Computed values

## bilayer of α-In2Se3-type In2S3 (fourfold side up) on α-In2Se3-type In2S3 (fourfold side down) in AbBcA AcBbA stacking, under a vertical pressure of 1 GPa, sites lettered from the bottom, anions in capitals
DFT (LDA) results
remark: not checked against measurements; a layer's own planes slip at some shifts, so it may keep its form only by symmetry
energy (enthalpy) relative to AbBcA BaCcB stacking: 152.42 meV per unit cell
vertical separation between the closest atomic planes of neighboring layers: 3.435 Å